{"compound": "amorphous InGaZnO4", "system": "Zn atom (bonded to 5 O; to 4 O without the defect; 3.19 Å from the defect) at an O vacancy holding one H (charge +1; as H on metal; the missing O was bonded to 1 In, 2 Ga and 1 Zn; nearest metals Zn at 2.0 Å, Ga at 2.2 Å, In at 2.3 Å, Zn at 3.3 Å and Ga at 3.4 Å)", "method": "LAK on r2SCAN geometries", "remark": "such values missed their lab check; a learned potential made the glass; includes a lasting rearrangement of the glass", "QCC C_Q for Zn-67 [MHz]": 19.3}
{"compound": "non-crystalline In-Zn oxide of metal composition In:Zn = 1:3", "system": "Zn atom (bonded to 4 O; 2.86 Å from the defect) at an O vacancy (charge 0; the missing O was bonded to 3 In and 1 Zn; nearest metals In at 2.0 Å, In at 2.0 Å, In at 2.7 Å, Zn at 2.7 Å and Zn at 2.9 Å)", "method": "DFT (r2SCAN)", "remark": "such values missed their lab check; a learned potential made the glass; it may ionize in a larger cell; the sign means little, as η is near 1", "QCC C_Q for Zn-67 [MHz]": -17.3, "electric field gradient asymmetry parameter": 0.92}